Simulation summary

We ran r2SCAN+rVV10 on MoO2Cl2 adsorbed on a full inhibitor layer of benzotriazole (bound by benzotriazole → C6H5N3*; 2.0 per nm²) on clean Mo(110) surface (surface cell area 1.54 nm²) and found that its shortest oxygen–molybdenum distance, from the molecule to the surface is 2.09 Å, its closest approach of the molecule's Mo to any inhibitor N atom is 2.09 Å, its precursor Mo height above the top non-hydrogen atom of the undisturbed layer is 0.7 Å and its Bader charge of the adsorbate is -1.02 e.